clean Mo(110), butyltrihydroxysilane adsorbed, 1.12 nm² surface unit cell / r2SCAN+rVV10 / nearest-neighbour distance from the molecule's Si to surface Mo: 2.63 Å / nearest-neighbour distance from the molecule's O to surface Mo: 2.21 Å / percentage elongation of the most stretched Si-O bond of the adsorbate: 18 % / Q_Bader(adsorbate): -0.87 e